Computed values

Task: estimate the r2SCAN meta-GGA result for LaMgPtAl (space group Cmc21).
Answer: N_5d(EF) of La in states/(eV·La atom) 0.70, N_4f(EF) of La in states/(eV·La atom) 0.069, N_5d(EF) of Pt in states/(eV·Pt atom) 0.11 and N_3p(EF) of Al in states/(eV·Al atom) 0.35

Task: estimate the r2SCAN meta-GGA result for tetragonal ZrRuGa₅ (space group P4/mmm).
Answer: N_4d(EF) of Zr in states/(eV·Zr atom) 0.50, N_4d(EF) of Ru in states/(eV·Ru atom) 0.59, N_4s(EF) of Ga in states/(eV·Ga atom) 0.032 and N_4p(EF) of Ga in states/(eV·Ga atom) 0.20

Q: What does r2SCAN meta-GGA give for monoclinic Mg₃MnAu₆ (space group P2₁/m)?
A: The N_3d(EF) of Mn in states/(eV·Mn atom) is 0.38 and the N_5d(EF) of Au in states/(eV·Au atom) is 0.063.

Q: What does r2SCAN meta-GGA give for Sc2ZrAg6 (space group C2/m)?
A: The N_3d(EF) of Sc in states/(eV·Sc atom) is 0.80, the N_4d(EF) of Zr in states/(eV·Zr atom) is 1.07 and the N_4d(EF) of Ag in states/(eV·Ag atom) is 0.049.

Q: What does r2SCAN meta-GGA give for Ti2PtGe2 (space group C2/m)?
A: The N_3d(EF) of Ti in states/(eV·Ti atom) is 1.05, the N_5d(EF) of Pt in states/(eV·Pt atom) is 0.21, the N_4s(EF) of Ge in states/(eV·Ge atom) is 0.010 and the N_4p(EF) of Ge in states/(eV·Ge atom) is 0.11.

Q: What does r2SCAN meta-GGA give for Sc3Zr2Ag3 (space group Immm)?
A: The N_3d(EF) of Sc in states/(eV·Sc atom) is 1.11, the N_4d(EF) of Zr in states/(eV·Zr atom) is 1.29 and the N_4d(EF) of Ag in states/(eV·Ag atom) is 0.096.

Task: estimate the r2SCAN meta-GGA result for hexagonal Y₂Sn (space group P-62m).
Answer: N_4d(EF) of Y in states/(eV·Y atom) 0.44, N_5s(EF) of Sn in states/(eV·Sn atom) 0.010 and N_5p(EF) of Sn in states/(eV·Sn atom) 0.11

Task: estimate the r2SCAN meta-GGA result for LaFe2Ni3 (space group P6/mmm).
Answer: N_5d(EF) of La in states/(eV·La atom) 0.51, N_4f(EF) of La in states/(eV·La atom) 0.058, N_3d(EF) of Fe in states/(eV·Fe atom) 0.30 and N_3d(EF) of Ni in states/(eV·Ni atom) 0.25

Q: What does r2SCAN meta-GGA give for tetragonal Y₄BSeS₂ (space group I-4m2)?
A: The N_4d(EF) of Y in states/(eV·Y atom) is 0.35, the N_2p(EF) of B in states/(eV·B atom) is 0.29, the N_4p(EF) of Se in states/(eV·Se atom) is 0.039 and the N_3p(EF) of S in states/(eV·S atom) is 0.043.

Task: estimate the r2SCAN meta-GGA result for rhombohedral Y₂PSe (space group R-3m).
Answer: N_4d(EF) of Y in states/(eV·Y atom) 0.55, N_3p(EF) of P in states/(eV·P atom) 0.067 and N_4p(EF) of Se in states/(eV·Se atom) 0.076

Task: estimate the r2SCAN meta-GGA result for Sc3PdGa2AlGe2 (space group Amm2).
Answer: N_4p(EF) of Ge in states/(eV·Ge atom) 0.13

Task: estimate the r2SCAN meta-GGA result for CaYAu4Zn2 (space group P4/mmm).
Answer: N_3d(EF) of Ca in states/(eV·Ca atom) 0.42, N_4d(EF) of Y in states/(eV·Y atom) 0.85, N_5d(EF) of Au in states/(eV·Au atom) 0.056 and N_3d(EF) of Zn in states/(eV·Zn atom) 0.004

Task: estimate the r2SCAN meta-GGA result for orthorhombic CaPdZn₃ (space group Cmcm).
Answer: N_3d(EF) of Ca in states/(eV·Ca atom) 0.63, N_4d(EF) of Pd in states/(eV·Pd atom) 0.18 and N_3d(EF) of Zn in states/(eV·Zn atom) 0.008

Q: What does r2SCAN meta-GGA give for orthorhombic MgRh₂Ga₃ (space group Cmmm)?
A: The N_4d(EF) of Rh in states/(eV·Rh atom) is 0.33, the N_4s(EF) of Ga in states/(eV·Ga atom) is 0.023 and the N_4p(EF) of Ga in states/(eV·Ga atom) is 0.28.

Q: What does r2SCAN meta-GGA give for CuZnS2 (space group R3m)?
A: The N_3d(EF) of Cu in states/(eV·Cu atom) is 0.65, the N_3d(EF) of Zn in states/(eV·Zn atom) is 0.030 and the N_3p(EF) of S in states/(eV·S atom) is 0.54.

Task: estimate the r2SCAN meta-GGA result for monoclinic La₂Ni₂Sn (space group C2/c).
Answer: N_5d(EF) of La in states/(eV·La atom) 0.62, N_4f(EF) of La in states/(eV·La atom) 0.071, N_3d(EF) of Ni in states/(eV·Ni atom) 0.45, N_5s(EF) of Sn in states/(eV·Sn atom) 0.033 and N_5p(EF) of Sn in states/(eV·Sn atom) 0.34

Task: estimate the r2SCAN meta-GGA result for rhombohedral V₆Fe₇ (space group R-3m).
Answer: N_3d(EF) of V in states/(eV·V atom) 1.04 and N_3d(EF) of Fe in states/(eV·Fe atom) 0.53

Task: estimate the r²SCAN+U result for NaCu3F6 (space group Cmmm).
Answer: N_3d(EF) of Cu in states/(eV·Cu atom) 1.23 and N_2p(EF) of F in states/(eV·F atom) 0.095

Task: estimate the r2SCAN meta-GGA result for orthorhombic Pd₁₄GaTe (space group Amm2).
Answer: N_4d(EF) of Pd in states/(eV·Pd atom) 1.03, N_4s(EF) of Ga in states/(eV·Ga atom) 0.079, N_4p(EF) of Ga in states/(eV·Ga atom) 0.19, N_5s(EF) of Te in states/(eV·Te atom) 0.084 and N_5p(EF) of Te in states/(eV·Te atom) 0.52

Task: estimate the r2SCAN meta-GGA result for orthorhombic La₅CoGe₂ (space group Pbam).
Answer: N_5d(EF) of La in states/(eV·La atom) 0.62, N_4f(EF) of La in states/(eV·La atom) 0.064, N_3d(EF) of Co in states/(eV·Co atom) 0.22, N_4s(EF) of Ge in states/(eV·Ge atom) 0.006 and N_4p(EF) of Ge in states/(eV·Ge atom) 0.17

Q: What does r2SCAN meta-GGA give for cubic CoNiZnAl (space group F-43m)?
A: The N_3d(EF) of Co in states/(eV·Co atom) is 0.36, the N_3d(EF) of Ni in states/(eV·Ni atom) is 0.26, the N_3d(EF) of Zn in states/(eV·Zn atom) is 0.014 and the N_3p(EF) of Al in states/(eV·Al atom) is 0.21.

Task: estimate the r2SCAN meta-GGA result for orthorhombic tricopper silicide (Cu₃Si) (space group Cmmm).
Answer: N_3d(EF) of Cu in states/(eV·Cu atom) 0.085 and N_3p(EF) of Si in states/(eV·Si atom) 0.30

Task: estimate the r²SCAN+rVV10 result for trigonal HfNb₂Te₄Se₂ (space group P3m1).
Answer: N_5d(EF) of Hf in states/(eV·Hf atom) 0.56, N_4d(EF) of Nb in states/(eV·Nb atom) 0.44, N_5s(EF) of Te in states/(eV·Te atom) 0.004, N_5p(EF) of Te in states/(eV·Te atom) 0.077 and N_4p(EF) of Se in states/(eV·Se atom) 0.069

Q: What does r2SCAN meta-GGA give for cubic Ti₃CuAl₂C (space group Fd-3m)?
A: The N_3d(EF) of Ti in states/(eV·Ti atom) is 0.88, the N_3d(EF) of Cu in states/(eV·Cu atom) is 0.069, the N_3p(EF) of Al in states/(eV·Al atom) is 0.14 and the N_2p(EF) of C in states/(eV·C atom) is 0.055.

Task: estimate the r2SCAN meta-GGA result for ZrPd5In4 (space group P4/mmm).
Answer: N_4d(EF) of Zr in states/(eV·Zr atom) 0.82, N_4d(EF) of Pd in states/(eV·Pd atom) 0.21, N_5s(EF) of In in states/(eV·In atom) 0.090 and N_5p(EF) of In in states/(eV·In atom) 0.33

Task: estimate the r2SCAN meta-GGA result for rhombohedral Hf₂Co₁₇ (space group R-3m).
Answer: N_5d(EF) of Hf in states/(eV·Hf atom) 0.55 and N_3d(EF) of Co in states/(eV·Co atom) 0.62

Task: estimate the r2SCAN meta-GGA result for rhombohedral LaSc₂Au₄Al (space group R-3m).
Answer: N_5d(EF) of La in states/(eV·La atom) 1.13, N_4f(EF) of La in states/(eV·La atom) 0.083, N_3d(EF) of Sc in states/(eV·Sc atom) 0.51, N_5d(EF) of Au in states/(eV·Au atom) 0.075 and N_3p(EF) of Al in states/(eV·Al atom) 0.28

Q: What does r2SCAN meta-GGA give for monoclinic Rh₃PtGa (space group C2/c)?
A: The N_4d(EF) of Rh in states/(eV·Rh atom) is 1.35, the N_5d(EF) of Pt in states/(eV·Pt atom) is 0.89, the N_4s(EF) of Ga in states/(eV·Ga atom) is 0.036 and the N_4p(EF) of Ga in states/(eV·Ga atom) is 0.16.

Q: What does r2SCAN meta-GGA give for monoclinic MgPd₆As₂ (space group C2/m)?
A: The N_4d(EF) of Pd in states/(eV·Pd atom) is 0.26, the N_4s(EF) of As in states/(eV·As atom) is 0.069 and the N_4p(EF) of As in states/(eV·As atom) is 0.40.

Task: estimate the r2SCAN meta-GGA result for rhombohedral ScMnZn₁₇ (space group R3m).
Answer: N_3d(EF) of Sc in states/(eV·Sc atom) 0.92, N_3d(EF) of Mn in states/(eV·Mn atom) 0.50 and N_3d(EF) of Zn in states/(eV·Zn atom) 0.006

Q: What does r2SCAN meta-GGA give for Sc2CoP (space group P21/m)?
A: The N_3d(EF) of Sc in states/(eV·Sc atom) is 0.27, the N_3d(EF) of Co in states/(eV·Co atom) is 0.43 and the N_3p(EF) of P in states/(eV·P atom) is 0.19.

Q: What does r2SCAN meta-GGA give for tetragonal Sc₅Si₂Bi (space group I4/mcm)?
A: The N_3d(EF) of Sc in states/(eV·Sc atom) is 0.99, the N_3p(EF) of Si in states/(eV·Si atom) is 0.13, the N_6s(EF) of Bi in states/(eV·Bi atom) is 0.007 and the N_6p(EF) of Bi in states/(eV·Bi atom) is 0.055.